diamond cubic silicon, point defect Cl_Si, charge +2, spin 1/2, about C2v symmetry, nucleus: Si with 3 Si at 2.31 to 2.32 Å, with the most spin, mean of 2 alike / PBEsol on HSE06 geometries (remark: another electronic state than HSE06's; the isotropic part lacks core polarization) / Si-29 contact hyperfine constant -6.46 MHz / axial component b of the ²⁹Si hyperfine tensor (A∥ = a + 2b) -3.35 MHz